DFT results

formula	case	functional	remark	C 1s core-level shift with respect to C bound to 2 H and another C in gaseous C<sub>2</sub>H<sub>4</sub> [eV]	C 1s chemical shift in the initial-state approximation, referenced to carbon bonded to 2 H and one C in the free C<sub>2</sub>H<sub>4</sub> molecule [eV]	C 1s final-state shift vs. C with 2 H and one C as nearest neighbors in C<sub>2</sub>H<sub>4</sub> vapor [eV]
clean GaN(10-10)	C atom (bonded to 2 H and C, and to N of the surface) of intact adsorbed C2H4, areal coverage of 1.01 per square nanometer	r²SCAN ΔSCF on r²SCAN+rVV10 geometries	not checked against measurements	-0.58	1.29	-1.87